Simulation summary

crystal; symmetry; theory; result
BiCaIS2; C2/m; DD-r2SCANH with spin-orbit coupling; theoretical Eg 2.14 eV
Cd2O7Rb2Si2; P-31m; r2SCAN meta-GGA; "highest hole effective mass in any crystal direction 8.62 m_e; splitting between the top two valence bands at the VBM 0.44 eV; smallest vertical gap to the next band up among states near the conduction band edge 3.77 eV; minimum splitting between the top two valence bands near the VBM 0.26 eV; magnitude of the exchange splitting of the conduction band edge 0.00 eV; absolute VBM offset between spin channels 0.00 eV"